DFT-LDA predicts that a substitutional Pb impurity at the vanadium site (Pb<sub>V</sub>) in VSi<sub>2</sub> (P3<sub>2</sub>12, #153) (1 in 9) (remark: doubtful: it includes the strain energy of another functional's geometry) has a substitution energy of 6.76 eV.

rVV10 predicts that a substitutional Te impurity at the S site (TeS) (site 2 of 3) in Ta<sub>2</sub>PdS<sub>6</sub> (C2/m, #12) (1 in 18) has a substitution energy of 1.25 eV.

r2SCAN meta-GGA predicts that a substitutional Se impurity at the S site (SeS) in Zr<sub>2</sub>AgS<sub>4</sub> (Fd-3m, #227) (1 in 32) has a substitution energy of 0.47 eV.

MACE-MPA-0 (machine-learned potential) predicts that a substitutional Ta impurity at the La site (TaLa) in MgLa<sub>2</sub>GeO<sub>6</sub> (R-3, #148) (1 in 6) has a substitution energy of 3.56 eV.